Computed values

When a dilute Bi solute in MnP-type PdSi (space group Pnma) is calculated with DFT (r2SCAN), the enthalpy of solution of Bi substituting for Si is 1.84 eV, the E_sol(Bi_Si) at the solubility limit is 1.84 eV, the Bi_Si defect relaxation volume ΔV_rel is 14.3 Å3 and the E_b(Bi_Si–vacancy) is 0.51 eV.